Computed values

Compound, Space group, System, Method, Remark, Result
amorphous 3:2:1 indium-gallium-zinc oxide, -, "In atom (bonded to 6 O; 3.42 Å from the defect) at an O vacancy holding two H (charge 0; as two H on metals; the missing O was bonded to 2 In and 2 Ga; nearest metals Ga at 1.6 Å, Ga at 1.9 Å, In at 2.9 Å, In at 3.4 Å and In at 3.5 Å)", DFT (r2SCAN), not checked against measurements; a learned potential made the glass; includes a lasting rearrangement of the glass; with the core hole its sign may differ, "In 1s XPS binding energy shift (initial-state approximation) referenced to the mean of all In sites in the defect-free film -0.37 eV; initial-state contribution to the In 1s binding energy shift, referenced to the same atom with no defect present 0.45 eV"
"hydroxylated anatase TiO2(001), with 4.7 terminal OH per nm²", -, "band of the O-H stretch of weakly hydrogen-bonded OH bonded to Ti (2 modes per cell), 1.3 nm² cell", DFT (PBEsol), not checked against measurements; the real surface's full reconstruction is left out, IR intensity per cell with the field normal to the surface 6.3 km/mol
"substitutional B on the C sublattice with added H, close to the interface of SiO2 on 4H-SiC(11-20)", -, 2.2 Å into the 4H-SiC from interface 1, hybrid DFT (HSE06), one site in one model, "net spin moment, q = +1 1 μB; largest atomic Hirshfeld spin population, on B, charge state +1 0.27 μB"
theta-Al2O3, C2/m, "interstitial S, in the lowest form on its migration path", DFT (r2SCAN), not checked against measurements, relaxation volume ΔV_rel of the 0 charge state 16.4 Å^3
an extra Mg atom in borosilicate glass with four B to 15 Si, -, "charge +1, mean over cells' lowest sites", DFT (r2SCAN), the glass is a bond-switching model, net Bader charge of Mg 1.10 e; total spin moment of the cell 1 μB
interstitial hydrogen in amorphous indium silicon oxide (In:Si = 5:1), -, "16 sampled sites that can trap electrons, Fermi level at the conduction band minimum", HSE06 (relaxed in HSE06), a learned potential made the glass; not checked against measurements, proportion of sites with a stable charge of +1 100 %
TaN, "P-62m, no. 189", Pd_N defect, RPBE on r2SCAN geometries, not checked against measurements; may not be converged with the cell's size, dissolution energy of Pd with bulk Pd and N2 as reference states 7.11 eV
cubic diamond (C), -, "nearest-neighbor Mg_C–Sn_C pair, charge +1, spin 1/2, about Cs symmetry, nucleus: Sn with 6 C at 1.97 to 2.31 Å and 1 Mg at 2.26 Å, part of the defect, 1.99 Å from the atom with the most spin", PBEsol on HSE06 geometries, the isotropic part lacks core polarization, ¹¹⁹Sn isotropic hyperfine parameter 346 MHz; A_dip(¹¹⁹Sn) (A∥ = A_iso + 2A_dip) -46.0 MHz
Ga vacancy near the interface between SiO2 and GaN(1-100), -, "0.6 Å into the GaN from interface 2, at a site bonded to 3 N + 1 O", hybrid DFT (HSE06), one site in one model; a metastable level; a nearby site is lower; a lower state of another sort isn't counted; includes a wider rearrangement of the stack; not converged with the cell's size; this method missed its lab check, "Fermi level position above the GaN VBM where the stable charge state changes between -1 and -2 2.97 eV; EC − Et (-1/-2, GaN) 0.24 eV; ε(-1/-2) − E_VBM, a-SiO2 4.24 eV; trap level (-1/-2) below EC of a-SiO2 3.23 eV"
gas-phase ligand exchange Rh(acac)(cod) + SiH(CH3)3 → RhH(cod) + Si(CH3)3(OC(CH3)(CHC(CH3)(O))), -, "acac: acetylacetonate, cod: 1,5-cyclooctadiene", r2SCAN-D4//ωB97X-D3(BJ), not checked against measurements; the saddle lies below the separated products, "enthalpy of activation at 298 K (singlet pathway, from separated reactants) 89.7 kJ/mol"
amorphous 2:3:1 indium-gallium-zinc oxide, -, "O atom (bonded to 1 In and 2 Ga; 3.29 Å from the defect) at an O vacancy holding one H (charge +1; as H on metal; the missing O was bonded to 2 In and 2 Ga; nearest metals In at 2.1 Å, Ga at 2.2 Å, Ga at 2.4 Å, In at 2.5 Å and Zn at 2.9 Å)", LAK on r2SCAN geometries, such values missed their lab check; a learned potential made the glass, C_Q(¹⁷O) 5.32 MHz
solid Re(C5HMe4)O3 (C5HMe4 has SMILES Cc1c(C)c(C)[cH-]c1C), -, "molecular crystal, space group P21/c", rev-vdW-DF2, -, average length of the Re–O bonds 1.758 Å; average length of the Re–C bonds 2.408 Å; smallest intermolecular H–H separation 2.20 Å; minimum intermolecular O–H distance 2.50 Å; minimum intermolecular O–C distance 3.17 Å; minimum intermolecular Re–C distance 3.85 Å